Computed values

At the r2SCAN+rVV10 level, SiH2(NEt2)2 adsorbed on bare AlN(10-10) (molecular adsorption, coverage 0.59 nm⁻²) (remark: partly dissociated, with a bond stretched by over 18%) shows a Bader charge on the adsorbate (net, positive for electron loss) of -0.17 e and a vacuum level shift upon adsorption of -0.74 eV.

According to rev-vdW-DF2, surface-bound Sc(CH<sub>3</sub>CH(CH<sub>2</sub>)CH<sub>3</sub>)Cl<sub>2</sub> on Al<sub>3</sub>Sc(111) with mixed aluminum–scandium termination has a Bader charge on the adsorbate (net) of -0.53 e, an adsorbate-induced work function change, one adsorbate per 1.16 nm² of -0.21 eV and a highest-frequency harmonic mode of the adsorbate of 3014 1/cm.

At the r2SCAN+rVV10 level, adsorbed NH<sub>3</sub> on amorphous HfO<sub>2</sub> at an OH coverage of 6.7 groups per nm² (molecular adsorption, coverage 0.84 nm⁻²) (remark: one small patch, and a learned potential made the glass) shows a Bader charge on the adsorbate (net, positive for electron loss) of 0.07 e and a vacuum level shift upon adsorption of -0.35 eV.

According to rev-vdW-DF2, Al(CH3)2Cl adsorbed on Al/Ni-terminated NiAl(110) precovered with 8.5 CO per nm² (0.94 nm² cell) has a Bader charge on the adsorbate (net) of 0.07 e, a ΔΦ<sub>ads</sub> of -0.20 eV and a highest-frequency harmonic mode of the adsorbate of 3021 1/cm.

According to r2SCAN+rVV10, CF<sub>3</sub> adsorbed on clean Ge(100)-(2×2), primitive cell, buckled dimers (molecular adsorption, coverage 0.78 nm⁻²) has a Bader charge on the adsorbate (net, positive for electron loss) of -0.48 e, a vacuum level shift upon adsorption of 0.32 eV and a magnitude of the net Hirshfeld spin moment on the adsorbate of 0.00 μB.

According to rev-vdW-DF2, NH<sub>2</sub>NH on Ru(0001) with preadsorbed ethylbenzene (1.3 molecules/nm²) (1.59 nm² cell, PhEt: ethylbenzene) has a Bader charge on the adsorbate (net) of -0.31 e, a ΔΦ<sub>ads</sub> of -0.41 eV and a highest-frequency harmonic mode of the adsorbate of 3344 1/cm.

According to r2SCAN+rVV10, Si(OEt)4 adsorbed on bare Rh(111) (coverage 1.01 per nm², intact) has a Bader charge on the adsorbate (net, positive for electron loss) of -0.02 e and a change in work function on adsorption (ΔΦ) of -2.20 eV.

At the rev-vdW-DF2 level, CH2CHC adsorbed on Si-terminated Mo3Si(110) shows a Bader charge on the adsorbate (net) of -1.84 e, an adsorbate-induced work function change, one adsorbate per 1.35 nm² of -0.20 eV and a highest-frequency harmonic mode of the adsorbate of 3003 1/cm.

According to r2SCAN+rVV10, pyridine adsorbed on Si0.5Ge0.5(100)-(2×1), with one H on each dimer atom (molecular adsorption, coverage 0.82 nm⁻²) (remark: one random arrangement of the alloy) has a Bader charge on the adsorbate (net, positive for electron loss) of 0.00 e and a vacuum level shift upon adsorption of -0.74 eV.

According to r2SCAN+rVV10, aniline adsorbed on TiN(111), with a full layer of O in the places of the next N (molecular adsorption, coverage 1.08 nm⁻²) (remark: an idealized termination; a bond of the surface opens) has a Bader charge on the adsorbate (net, positive for electron loss) of 0.23 e and a change in work function on adsorption (ΔΦ) of -2.34 eV.

According to rev-vdW-DF2, SiI<sub>3</sub> adsorbed on the ScSi (010) face terminated by scandium and silicon (c axis shortest, b axis longest) (remark: the program warned about an electronic state; some starts fell apart, so it may be short-lived) has a Bader charge on the adsorbate (net) of -1.11 e, an adsorbate-induced work function change, one adsorbate per 1.16 nm² of 1.21 eV and a highest-frequency harmonic mode of the adsorbate of 277 1/cm.

At the rev-vdW-DF2 level, atomic O adsorbed on Si-terminated C54-TiSi2(111) shows a Bader charge on the adsorbate (net) of -1.41 e, an adsorbate-induced work function change, one adsorbate per 1.36 nm² of 0.07 eV and a highest-frequency harmonic mode of the adsorbate of 664 1/cm.

According to rev-vdW-DF2, MoNBr<sub>2</sub> on Mo/N-terminated β-Mo<sub>2</sub>N(001) (remark: some starts fell apart, so it may be short-lived) has a Bader charge on the adsorbate (net) of -0.89 e, an adsorbate-induced work function change, one adsorbate per 1.08 nm² of 0.26 eV and a highest-frequency harmonic mode of the adsorbate of 874 1/cm.

At the rev-vdW-DF2 level, AlH<sub>3</sub>I* on Al-terminated θ-CuAl<sub>2</sub>(001) shows a Bader charge on the adsorbate (net) of -1.15 e, an adsorbate-induced work function change, one adsorbate per 1.46 nm² of 0.15 eV and a highest-frequency harmonic mode of the adsorbate of 1359 1/cm.

According to rev-vdW-DF2, CH<sub>3</sub>CNHCH<sub>2</sub> adsorbed at the Ni-terminated (100) face of δ-Ni<sub>2</sub>Si, with axes b < a < c has a Bader charge on the adsorbate (net) of -0.14 e, an adsorbate-induced work function change, one adsorbate per 1.05 nm² of -0.93 eV and a highest-frequency harmonic mode of the adsorbate of 3324 1/cm.

According to rev-vdW-DF2, incoming N atom adsorbed on Mo(110) with 23.2 B per nm² already on the surface (supercell area of 1.12 nm²) has a Bader charge on the adsorbate (net) of -1.99 e, a ΔΦ<sub>ads</sub> of -0.12 eV and a highest-frequency harmonic mode of the adsorbate of 1212 1/cm.